Within LAK with a full core hole on r2SCAN geometries, an O atom (neighbours Zn at 1.90 Å (which has 4 O), Zn at 1.90 Å (4 O), Zn at 1.91 Å (4 O)) in amorphous oxide of Ga and Zn in the atomic ratio 1:2 (defect-free, quenched sample 3, 1 eV broadening, energy scale calibrated to ZnO's measured peak) (remark: such values missed their lab check; a learned potential made the glass) is found to have an onset of the O K-edge absorption (where the cross-section reaches 0.25 Mb) of 531.35 eV, a centroid of the O K-edge absorption (over 528 to 548 eV) of 538.47 eV, a peak energy of the O K-edge absorption (1st of 3 peaks) of 534.4 eV, a peak energy of the O K-edge absorption (2nd of 3 peaks) of 536.5 eV and a peak energy of the O K-edge absorption (3rd of 3 peaks) of 542.2 eV. Within LAK with a full core hole on r2SCAN geometries, an O atom (neighbours In at 2.13 Å (which has 5 O), In at 2.14 Å (5 O), In at 2.14 Å (5 O), In at 2.38 Å (6 O)) in amorphous oxide of In and Zn in the atomic ratio 2:1 (defect-free, quenched sample 7, rearranged to a lower form, 1 eV broadening, energy scale calibrated to ZnO's measured peak) (remark: such values missed their lab check; a learned potential made the glass) is found to have an onset of the O K-edge absorption (where the cross-section reaches 0.25 Mb) of 531.68 eV, a centroid of the O K-edge absorption (over 528 to 548 eV) of 538.23 eV, a peak energy of the O K-edge absorption (1st of 4 peaks) of 533.4 eV, a peak energy of the O K-edge absorption (2nd of 4 peaks) of 535.6 eV, a peak energy of the O K-edge absorption (3rd of 4 peaks) of 537.6 eV and a peak energy of the O K-edge absorption (4th of 4 peaks) of 545.3 eV. Within LAK with a full core hole on r2SCAN geometries, an O atom (neighbours Ga at 1.85 Å (which has 4 O), Zn at 2.01 Å (4 O), In at 2.13 Å (6 O), Zn at 2.28 Å (4 O)) in amorphous In-Ga-Zn-O (In:Ga:Zn = 1:4:1) (defect-free, quenched sample 1, 1 eV broadening, energy scale calibrated to ZnO's measured peak) (remark: such values missed their lab check; a learned potential made the glass) is found to have an onset of the O K-edge absorption (where the cross-section reaches 0.25 Mb) of 532.22 eV, a centroid of the O K-edge absorption (over 528 to 548 eV) of 538.63 eV, a peak energy of the O K-edge absorption (1st of 2 peaks) of 533.7 eV and a peak energy of the O K-edge absorption (2nd of 2 peaks) of 540.8 eV. Within r2SCAN with a full core hole, an O atom (neighbours In at 2.06 Å (which has 5 O), In at 2.14 Å (5 O), In at 2.14 Å (5 O)) in amorphous oxide of In and Ga in the atomic ratio 3:1 (defect-free, quenched sample 8, 1 eV broadening, energy scale calibrated to ZnO's measured peak) (remark: such values missed their lab check; a learned potential made the glass) is found to have an onset of the O K-edge absorption (where the cross-section reaches 0.25 Mb) of 531.10 eV, a centroid of the O K-edge absorption (over 528 to 548 eV) of 538.41 eV, a peak energy of the O K-edge absorption (1st of 5 peaks) of 532.6 eV, a peak energy of the O K-edge absorption (2nd of 5 peaks) of 535.9 eV, a peak energy of the O K-edge absorption (3rd of 5 peaks) of 538.3 eV and a peak energy of the O K-edge absorption (4th of 5 peaks) of 544.1 eV. An O atom (neighbours Ga at 1.85 Å (which has 4 O), In at 2.09 Å (6 O), In at 2.14 Å (5 O)) in amorphous In-Ga oxide (In:Ga = 1:2) (defect-free, quenched sample 1, 1 eV broadening, energy scale calibrated to ZnO's measured peak) was studied in r2SCAN with a full core hole (remark: such values missed their lab check; a learned potential made the glass), where its onset of the O K-edge absorption (where the cross-section reaches 0.25 Mb) equals 532.17 eV, its centroid of the O K-edge absorption (over 528 to 548 eV) equals 538.42 eV, its peak energy of the O K-edge absorption (1st of 3 peaks) equals 533.5 eV, its peak energy of the O K-edge absorption (2nd of 3 peaks) equals 537.0 eV and its peak energy of the O K-edge absorption (3rd of 3 peaks) equals 545.6 eV. An O atom (of a hydroxyl; neighbours Ga at 1.89 Å (which has 5 O), In at 2.27 Å (6 O), Ga at 2.31 Å (5 O); H at 1.002 Å; 1.0 Å from the defect) at interstitial H (charge +1; as a hydroxyl; nearest metals Ga at 2.5 Å, Ga at 2.6 Å, Ga at 2.7 Å, In at 2.8 Å and Zn at 2.8 Å) in amorphous InGaZnO4 generated with a cooling rate of 270 K/ps (1 eV broadening, energy scale calibrated to ZnO's measured peak) was studied in r2SCAN with half a core hole (remark: such values missed their lab check; a learned potential made the glass), where its onset of the O K-edge absorption (where the cross-section reaches 0.25 Mb) equals 533.97 eV, its centroid of the O K-edge absorption (over 528 to 548 eV) equals 540.25 eV, its peak energy of the O K-edge absorption (1st of 2 peaks) equals 538.8 eV and its peak energy of the O K-edge absorption (2nd of 2 peaks) equals 540.8 eV. An O atom (neighbours Zn at 1.90 Å (which has 4 O), In at 2.04 Å (6 O), In at 2.08 Å (5 O)) in amorphous In-Ga-Zn-O (In:Ga:Zn = 2:1:2) (defect-free, quenched sample 5, 1 eV broadening, energy scale calibrated to ZnO's measured peak) was studied in r2SCAN with a full core hole (remark: such values missed their lab check; a learned potential made the glass), where its onset of the O K-edge absorption (where the cross-section reaches 0.25 Mb) equals 531.58 eV, its centroid of the O K-edge absorption (over 528 to 548 eV) equals 538.32 eV, its peak energy of the O K-edge absorption (1st of 3 peaks) equals 533.8 eV, its peak energy of the O K-edge absorption (2nd of 3 peaks) equals 537.4 eV and its peak energy of the O K-edge absorption (3rd of 3 peaks) equals 540.2 eV. An O atom (neighbours Ga at 1.90 Å (which has 5 O), Ga at 1.98 Å (6 O), In at 2.25 Å (6 O), In at 2.29 Å (6 O)) in amorphous oxide of In and Ga in the atomic ratio 2:1 (defect-free, quenched sample 2, 1 eV broadening, energy scale calibrated to ZnO's measured peak) was studied in r2SCAN with a full core hole (remark: such values missed their lab check; a learned potential made the glass), where its onset of the O K-edge absorption (where the cross-section reaches 0.25 Mb) equals 532.47 eV, its centroid of the O K-edge absorption (over 528 to 548 eV) equals 538.65 eV, its peak energy of the O K-edge absorption (1st of 2 peaks) equals 534.8 eV and its peak energy of the O K-edge absorption (2nd of 2 peaks) equals 539.3 eV. Within r2SCAN with half a core hole, an O atom (neighbours In at 2.11 Å (which has 5 O), In at 2.25 Å (6 O), In at 2.30 Å (5 O), In at 2.34 Å (6 O); 2.25 Å from the defect) at an O vacancy (charge +2; the missing O was bonded to 4 In; nearest metals In at 2.3 Å, In at 2.7 Å, In at 2.7 Å, In at 2.8 Å and In at 3.4 Å) in amorphous oxide of In and Zn in the atomic ratio 5:1 (1 eV broadening, energy scale calibrated to ZnO's measured peak) (remark: such values missed their lab check; a learned potential made the glass) is found to have an onset of the O K-edge absorption (where the cross-section reaches 0.25 Mb) of 531.35 eV, a centroid of the O K-edge absorption (over 528 to 548 eV) of 537.63 eV, a peak energy of the O K-edge absorption (1st of 2 peaks) of 533.2 eV and a peak energy of the O K-edge absorption (2nd of 2 peaks) of 536.6 eV. Within r2SCAN with half a core hole, an O atom (neighbours In at 2.06 Å (which has 6 O), In at 2.08 Å (5 O), In at 2.14 Å (6 O); 3.62 Å from the defect) at an O vacancy (charge 0; the missing O was bonded to 4 Zn; nearest metals Zn at 1.5 Å, Zn at 1.6 Å, Zn at 1.7 Å, Zn at 2.9 Å and Zn at 3.2 Å) in amorphous In-Ga-Zn-O (In:Ga:Zn = 5:1:6) (1 eV broadening, energy scale calibrated to ZnO's measured peak) (remark: such values missed their lab check; a learned potential made the glass) is found to have an onset of the O K-edge absorption (where the cross-section reaches 0.25 Mb) of 531.19 eV, a centroid of the O K-edge absorption (over 528 to 548 eV) of 538.42 eV, a peak energy of the O K-edge absorption (1st of 2 peaks) of 533.4 eV and a peak energy of the O K-edge absorption (2nd of 2 peaks) of 537.7 eV. Within r2SCAN with a full core hole, the mean spectrum of 56 random O atoms in amorphous oxide of In and Zn in the atomic ratio 1:2 (defect-free, 1 eV broadening, energy scale calibrated to ZnO's measured peak) (remark: such values missed their lab check; a learned potential made the glass) is found to have an onset of the O K-edge absorption (where the cross-section reaches 0.25 Mb) of 531.68 eV, a centroid of the O K-edge absorption (over 528 to 548 eV) of 538.40 eV, a peak energy of the O K-edge absorption (1st of 2 peaks) of 533.9 eV and a peak energy of the O K-edge absorption (2nd of 2 peaks) of 537.4 eV. An O atom (neighbours Ga at 1.97 Å (which has 4 O), Ga at 1.98 Å (4 O), Zn at 1.99 Å (4 O), In at 2.31 Å (5 O); 1.99 Å from the defect) at an O vacancy (charge +2; the missing O was bonded to 1 Ga and 3 Zn; nearest metals Zn at 1.7 Å, Zn at 2.4 Å, Ga at 2.4 Å, Zn at 3.0 Å and Ga at 3.3 Å) in amorphous In-Ga-Zn-O (In:Ga:Zn = 1:1:2) (1 eV broadening, energy scale calibrated to ZnO's measured peak) was studied in r2SCAN with half a core hole (remark: such values missed their lab check; a learned potential made the glass; includes a lasting rearrangement of the glass), where its onset of the O K-edge absorption (where the cross-section reaches 0.25 Mb) equals 531.90 eV, its centroid of the O K-edge absorption (over 528 to 548 eV) equals 539.03 eV, its peak energy of the O K-edge absorption (1st of 4 peaks) equals 534.8 eV, its peak energy of the O K-edge absorption (2nd of 4 peaks) equals 538.1 eV, its peak energy of the O K-edge absorption (3rd of 4 peaks) equals 541.7 eV and its peak energy of the O K-edge absorption (4th of 4 peaks) equals 545.1 eV. An O atom (neighbours Zn at 2.00 Å (which has 4 O), In at 2.09 Å (5 O), In at 2.10 Å (5 O), Zn at 2.14 Å (5 O)) in amorphous In-Ga-Zn oxide (In:Ga:Zn = 2:1:3) (defect-free, quenched sample 7, 1 eV broadening, energy scale calibrated to ZnO's measured peak) was studied in r2SCAN with a full core hole (remark: such values missed their lab check; a learned potential made the glass), where its onset of the O K-edge absorption (where the cross-section reaches 0.25 Mb) equals 531.66 eV, its centroid of the O K-edge absorption (over 528 to 548 eV) equals 538.38 eV, its peak energy of the O K-edge absorption (1st of 3 peaks) equals 533.7 eV, its peak energy of the O K-edge absorption (2nd of 3 peaks) equals 537.9 eV and its peak energy of the O K-edge absorption (3rd of 3 peaks) equals 542.2 eV. Within r2SCAN with half a core hole, an O atom (of a hydroxyl; neighbours Ga at 1.90 Å (which has 4 O), Ga at 1.93 Å (4 O); H at 1.000 Å; 1.0 Å from the defect) at interstitial H (charge +1; as a hydroxyl; nearest metals Ga at 2.4 Å, Zn at 2.5 Å, Ga at 2.5 Å, Ga at 2.6 Å and Zn at 3.3 Å) in amorphous Ga-Zn oxide (Ga:Zn = 2:1) (1 eV broadening, energy scale calibrated to ZnO's measured peak) (remark: such values missed their lab check; a learned potential made the glass) is found to have an onset of the O K-edge absorption (where the cross-section reaches 0.25 Mb) of 534.31 eV, a centroid of the O K-edge absorption (over 528 to 548 eV) of 540.55 eV, a peak energy of the O K-edge absorption (1st of 3 peaks) of 536.3 eV, a peak energy of the O K-edge absorption (2nd of 3 peaks) of 539.1 eV and a peak energy of the O K-edge absorption (3rd of 3 peaks) of 540.2 eV. Within r2SCAN with a full core hole, an O atom (neighbours Ga at 1.86 Å (which has 4 O), Zn at 1.92 Å (4 O), In at 2.14 Å (6 O)) in amorphous In-Ga-Zn-O (In:Ga:Zn = 2:1:1) (defect-free, quenched sample 6, 1 eV broadening, energy scale calibrated to ZnO's measured peak) (remark: such values missed their lab check; a learned potential made the glass) is found to have an onset of the O K-edge absorption (where the cross-section reaches 0.25 Mb) of 531.94 eV, a centroid of the O K-edge absorption (over 528 to 548 eV) of 538.46 eV, a peak energy of the O K-edge absorption (1st of 3 peaks) of 533.5 eV, a peak energy of the O K-edge absorption (2nd of 3 peaks) of 535.8 eV and a peak energy of the O K-edge absorption (3rd of 3 peaks) of 537.6 eV. Within r2SCAN with a full core hole, an O atom (neighbours Zn at 1.95 Å (which has 4 O), Zn at 1.97 Å (4 O), In at 2.14 Å (5 O), In at 2.28 Å (4 O); 3.15 Å from the defect) at an O vacancy (charge 0; the missing O was bonded to 3 In and 1 Zn; nearest metals In at 2.0 Å, Zn at 2.4 Å, In at 2.5 Å, In at 2.5 Å and In at 3.0 Å) in amorphous In-Ga-Zn-O (In:Ga:Zn = 1:3:6) (1 eV broadening, energy scale calibrated to ZnO's measured peak) (remark: such values missed their lab check; a learned potential made the glass; it may ionize in a larger cell) is found to have an onset of the O K-edge absorption (where the cross-section reaches 0.25 Mb) of 531.07 eV, a centroid of the O K-edge absorption (over 528 to 548 eV) of 538.16 eV, a peak energy of the O K-edge absorption (1st of 3 peaks) of 533.7 eV, a peak energy of the O K-edge absorption (2nd of 3 peaks) of 537.3 eV and a peak energy of the O K-edge absorption (3rd of 3 peaks) of 546.6 eV. An O atom (neighbours Ga at 1.81 Å (which has 4 O), Ga at 1.83 Å (4 O), Zn at 2.08 Å (5 O); 2.68 Å from the defect) at an O vacancy (charge 0; the missing O was bonded to 3 Ga; nearest metals Ga at 1.6 Å, Ga at 1.7 Å, Ga at 2.3 Å, Ga at 3.2 Å and Ga at 3.3 Å) in amorphous Ga-Zn oxide (Ga:Zn = 5:1) (1 eV broadening, energy scale calibrated to ZnO's measured peak) was studied in r2SCAN with a full core hole (remark: such values missed their lab check; a learned potential made the glass; includes a lasting rearrangement of the glass), where its onset of the O K-edge absorption (where the cross-section reaches 0.25 Mb) equals 532.01 eV, its centroid of the O K-edge absorption (over 528 to 548 eV) equals 539.20 eV, its peak energy of the O K-edge absorption (1st of 4 peaks) equals 534.6 eV, its peak energy of the O K-edge absorption (2nd of 4 peaks) equals 538.1 eV, its peak energy of the O K-edge absorption (3rd of 4 peaks) equals 540.0 eV and its peak energy of the O K-edge absorption (4th of 4 peaks) equals 547.1 eV. An O atom (neighbours Zn at 1.84 Å (which has 3 O), Zn at 1.96 Å (5 O), In at 2.13 Å (5 O)) in amorphous In-Ga-Zn-O (In:Ga:Zn = 1:1:4) (defect-free, quenched sample 5, 1 eV broadening, energy scale calibrated to ZnO's measured peak) was studied in LAK with a full core hole on r2SCAN geometries (remark: such values missed their lab check; a learned potential made the glass), where its onset of the O K-edge absorption (where the cross-section reaches 0.25 Mb) equals 531.31 eV, its centroid of the O K-edge absorption (over 528 to 548 eV) equals 538.13 eV, its peak energy of the O K-edge absorption (1st of 3 peaks) equals 533.3 eV, its peak energy of the O K-edge absorption (2nd of 3 peaks) equals 537.8 eV and its peak energy of the O K-edge absorption (3rd of 3 peaks) equals 543.3 eV. Within r2SCAN with half a core hole, an O atom (neighbours Zn at 2.05 Å (which has 4 O), In at 2.15 Å (5 O), In at 2.16 Å (6 O), In at 2.41 Å (6 O); 2.56 Å from the defect) at an O vacancy (charge +2; the missing O was bonded to 3 In and 2 Zn; nearest metals In at 2.3 Å, Zn at 2.5 Å, In at 2.5 Å, Zn at 2.5 Å and In at 2.6 Å) in amorphous In-Ga-Zn-O (In:Ga:Zn = 4:1:1) (1 eV broadening, energy scale calibrated to ZnO's measured peak) (remark: such values missed their lab check; a learned potential made the glass; includes a lasting rearrangement of the glass) is found to have an onset of the O K-edge absorption (where the cross-section reaches 0.25 Mb) of 531.13 eV, a centroid of the O K-edge absorption (over 528 to 548 eV) of 537.98 eV, a peak energy of the O K-edge absorption (1st of 2 peaks) of 534.6 eV and a peak energy of the O K-edge absorption (2nd of 2 peaks) of 538.1 eV. Within r2SCAN with half a core hole, an O atom (neighbours Ga at 1.84 Å (which has 5 O), In at 2.03 Å (5 O), In at 2.15 Å (6 O)) in amorphous In-Ga-Zn-O (In:Ga:Zn = 3:2:1) (defect-free, quenched sample 4, 1 eV broadening, energy scale calibrated to ZnO's measured peak) (remark: such values missed their lab check; a learned potential made the glass) is found to have an onset of the O K-edge absorption (where the cross-section reaches 0.25 Mb) of 532.10 eV, a centroid of the O K-edge absorption (over 528 to 548 eV) of 538.73 eV and a peak energy of the O K-edge absorption (the only peak) of 536.8 eV. Within r2SCAN with a full core hole, an O atom (neighbours Ga at 1.92 Å (which has 4 O), Ga at 1.99 Å (5 O), In at 2.29 Å (5 O), In at 2.49 Å (5 O); 2.53 Å from the defect) at an O vacancy (charge +2; the missing O was bonded to 2 In and 2 Ga; nearest metals Ga at 2.1 Å, In at 2.3 Å, Ga at 2.4 Å, In at 2.7 Å and Ga at 3.3 Å) in amorphous In-Ga-Zn oxide (In:Ga:Zn = 2:3:1) (1 eV broadening, energy scale calibrated to ZnO's measured peak) (remark: such values missed their lab check; a learned potential made the glass) is found to have an onset of the O K-edge absorption (where the cross-section reaches 0.25 Mb) of 532.32 eV, a centroid of the O K-edge absorption (over 528 to 548 eV) of 538.27 eV, a peak energy of the O K-edge absorption (1st of 2 peaks) of 533.9 eV and a peak energy of the O K-edge absorption (2nd of 2 peaks) of 539.9 eV. An O atom (neighbours Ga at 1.85 Å (which has 5 O), In at 2.09 Å (5 O), In at 2.21 Å (6 O)) in amorphous In-Ga-Zn-O (In:Ga:Zn = 3:1:1) (defect-free, quenched sample 7, 1 eV broadening, energy scale calibrated to ZnO's measured peak) was studied in LAK with a full core hole on r2SCAN geometries (remark: such values missed their lab check; a learned potential made the glass), where its onset of the O K-edge absorption (where the cross-section reaches 0.25 Mb) equals 531.30 eV, its centroid of the O K-edge absorption (over 528 to 548 eV) equals 538.64 eV, its peak energy of the O K-edge absorption (1st of 3 peaks) equals 533.4 eV, its peak energy of the O K-edge absorption (2nd of 3 peaks) equals 538.2 eV and its peak energy of the O K-edge absorption (3rd of 3 peaks) equals 546.0 eV. An O atom (neighbours Ga at 1.83 Å (which has 4 O), Zn at 1.89 Å (4 O), Zn at 1.90 Å (4 O)) in amorphous oxide of Ga and Zn in the atomic ratio 1:1 (defect-free, quenched sample 3, 1 eV broadening, energy scale calibrated to ZnO's measured peak) was studied in r2SCAN with a full core hole (remark: such values missed their lab check; a learned potential made the glass), where its onset of the O K-edge absorption (where the cross-section reaches 0.25 Mb) equals 532.30 eV, its centroid of the O K-edge absorption (over 528 to 548 eV) equals 538.63 eV, its peak energy of the O K-edge absorption (1st of 2 peaks) equals 535.7 eV and its peak energy of the O K-edge absorption (2nd of 2 peaks) equals 542.1 eV. An O atom (neighbours Ga at 1.86 Å (which has 4 O), Ga at 1.87 Å (4 O), Ga at 1.92 Å (4 O); 2.36 Å from the defect) at an O vacancy (charge 0; the missing O was bonded to 3 Ga; nearest metals Ga at 1.6 Å, Ga at 1.8 Å, Ga at 2.1 Å, Ga at 3.1 Å and Ga at 3.3 Å) in amorphous Ga2O3 (1 eV broadening, energy scale calibrated to ZnO's measured peak) was studied in r2SCAN with half a core hole (remark: such values missed their lab check; a learned potential made the glass), where its onset of the O K-edge absorption (where the cross-section reaches 0.25 Mb) equals 532.16 eV, its centroid of the O K-edge absorption (over 528 to 548 eV) equals 539.30 eV, its peak energy of the O K-edge absorption (1st of 6 peaks) equals 533.5 eV, its peak energy of the O K-edge absorption (2nd of 6 peaks) equals 535.2 eV, its peak energy of the O K-edge absorption (3rd of 6 peaks) equals 537.1 eV and its peak energy of the O K-edge absorption (4th of 6 peaks) equals 539.5 eV.